Calculated properties

| compound | symmetry | functional | result |
|---|---|---|---|
| monoclinic Mg2TaNi3Bi3 | Cc, #9 | r2SCAN meta-GGA | mean Bader charge (Mg) 1.60 e; mean Bader charge (Ta) 1.22 e; mean Bader charge (Ni) -0.88 e; mean Bader charge (Bi) -0.58 e |
| orthorhombic SrLaZn4 | Imm2, #44 | r2SCAN meta-GGA | states at the Fermi level per eV per atom of its element (Sr 4d) 0.91; states at the Fermi level per eV per atom of its element (La 5d) 1.54; states at the Fermi level per eV per atom of its element (La 4f) 0.19; states at the Fermi level per eV per atom of its element (Zn 3d) 0.008 |
| tetragonal TiCo2Zn | P4/mmm, #123 | r2SCAN meta-GGA | electrons per atom (filled shells, Ti 3d) 3.0; band centre from the Fermi level (filled shells, Ti 3d) -2.29 eV; electrons per atom (filled shells, Co 3d) 7.9; band centre from the Fermi level (filled shells, Co 3d) -2.14 eV; electrons per atom (filled shells, Zn 3d) 9.9; band centre from the Fermi level (filled shells, Zn 3d) -7.34 eV |
| monoclinic RbAgCoBr5 | C2/c, #15 | HSE06 hybrid DFT | calculated band gap 0.87 eV |